At the DFT-PBEsol level, ZnInGaTe₄ (I4̄) shows an E_form of -0.32 eV atom⁻¹.
At the PET-MAD-S 1.6 (machine-learned potential) level, BaLaI₅ (C2/c) shows an E_form of -2.06 eV atom⁻¹.
At the DFT-PBEsol level, PdCuZnAl (F4̄3m) shows an E_form of -0.46 eV atom⁻¹.
At the PET-OMat-S (machine-learned potential) level, Nb₃CrMo₄ (P4/mmm) shows an E_form of -0.02 eV atom⁻¹.
At the DFT (LDA) level, In₂AlGaB₂Sb₆ (P1) (remark: doubtful: it includes the strain energy of another functional's geometry) shows an E_form of 0.16 eV atom⁻¹.
According to DFT-HSE06, Ta₁₀ZrV (C2/m) has an E_form of 0.09 eV atom⁻¹.
According to DFT-r2SCAN, Fr₃LuF₆ (I4/m) has an E_form of -3.50 eV atom⁻¹.
According to DFT (LDA), Ba4Tl3InAs4 (Cm) (remark: doubtful: it includes the strain energy of another functional's geometry) has an E_form of -0.75 eV atom⁻¹.
According to DFT-r2SCAN, Ag₂CuMg (Pmm2) has an E_form of -0.02 eV atom⁻¹.
According to optPBE-vdW, Sr₃NF₃ (Pm3̄m) has an E_form of -2.88 eV atom⁻¹.
According to optB88-vdW, Sr₃CaN₂Cl₂ (R3̄m) (remark: doubtful: it includes the strain energy of another functional's geometry) has an E_form of -1.69 eV atom⁻¹.
At the MS2 level, BaRh2B2 (I4/mmm) (remark: doubtful: it includes the strain energy of another functional's geometry) shows an E_form of -0.36 eV atom⁻¹.